Computed values

DFT (LDA) gives monoclinic Ti3Ni2AgAl15 in Cm, monoclinic (remark: doubtful: it includes the strain energy of another functional's geometry) a formation energy referenced to the R3m phases of TiNiAl5 and TiAgAl5 of 12.91 meV/atom.